First-principles data

Crystal & Case & Functional & Remark & Result \\
\hline
decomposition of SiH$_{3}$CH$_{3}$* to CH$_{3}$* + SiH$_{3}$* on t-MoSi$_{2}$(112) with Si termination and a precoverage of 16.9 Si/nm² & lateral cell area: 1.24 nm² & optB88-vdW//rev-vdW-DF2 & the same calculation in rev-vdW-DF2 missed its lab check on clean surfaces' barriers; the layer has a lower arrangement that the search missed; the surface itself rearranges; counts from the reactant's rearranged layer; the top may be too high, as its layer is in a higher form than the reactant's; the clean surface was searched harder than the layer & transition-state energy relative to that on the clean surface, both referenced to the gas phase 0.16 eV \\
Si on Hf's site near the interface of amorphous HfO2 on amorphous In3GaZn2O8 & 1.5 Å into the amorphous HfO2 from interface 1, at a site bonded to 6 O & DFT-r2SCAN & one site in one model; shallow levels aren't counted & charge state stable throughout the band gap of amorphous In$_{3}$GaZn$_{2}$O$_{8}$ 0.00 e \\
hydroxylated bixbyite In$_{2}$O$_{3}$(111) (3.4 bridging OH nm⁻²) & reaction O-ZnMe* + H2O → O-Zn(OH)* + CH4 (co-reactant's ligand exchange; following O-H* + ZnMe2 → O-ZnMe* + CH4; the grafted Zn is bonded to one O and one OH of the surface), lateral cell area of 1.78 nm² & transition-state theory on HSE06-D3(BJ)//r2SCAN+rVV10 & r2SCAN+rVV10 missed its lab check on barriers & log10(rate/s⁻¹) per free site from the gas at 1 Torr, 200 °C -2.7; log10(rate/s⁻¹) per free site from the gas at 1 Torr, 300 °C -1.9; log10(rate/s⁻¹) per free site from the gas at 1 Torr, 400 °C -1.4; log10 of the rate constant in s⁻¹ from the adsorbed state at 100 °C -5.4; log10 of the rate constant in s⁻¹ from the adsorbed state at 200 °C -1.6; log10 of the rate constant in s⁻¹ from the adsorbed state at 300 °C 0.9 \\
gaseous ZnEt(NEt2) & name: (diethylamido)(ethyl)zinc & binary-encounter-Bethe (BEB) theory on Hartree-Fock orbitals with an ωB97M-V threshold & this method missed its lab check & σ$_{max}$ (total electron-impact ionization) 21.5 Å² \\
InAlP2 (P-4m2) with Sn on 3.12% of the In sites (3.4×10²⁰ cm⁻³) & ordered alloy, periodic array of neutral dopants, at the undoped r2SCAN lattice, no spin-orbit coupling & LAK on r2SCAN geometries & not checked against measurements; its carriers are neither clearly free nor bound & computed bandgap shift upon doping, measured between the host-like band edges -0.020 eV \\
(101) face of alpha-cristobalite SiO$_{2}$ carrying 4.9 hydroxyls per square nanometre as single silanols & surface O atom (bonded to Si, and to Fe of the adsorbate; accepting an H bond from O; 0.5 Å below the adsorbate-free surface's top heavy atom) beside the adsorbed product of the step O-Fe(C5H5)* + O3 → O-Fe(C5H5O3)* (earlier: FeCp2 binds at O-H and loses Cp as CpH), surface coverage 0.61 nm⁻² & r2SCAN+rVV10 & the product may have lower forms & O-Si bond distance 1.60 Å; interatomic distance of the O-Fe bond (substrate to adsorbate) 1.88 Å; d(H···A) of the H-bond accepted from O 2.08 Å \\
NbBr5 adsorbed on Si-terminated NbSi2(10-12) precovered with 13.7 Si per nm² & 1.53 nm² cell & rev-vdW-DF2 & this method missed its lab check on clean surfaces; the surface itself rearranges; the layer has a lower arrangement that the search missed & adsorption energy ΔE$_{ads}$ (exothermic negative) -1.95 eV \\
gas-phase TS for protolytic formation of MoCl$_{2}$I$_{3}$ from MoCl$_{3}$I$_{2}$ and HI with release of HCl & doublet reaction channel & ωB97X-D3(BJ) & - & r_H–Cl (forming bond) 1.71 Å; Mayer bond index for the forming H-Cl bond 0.30 \\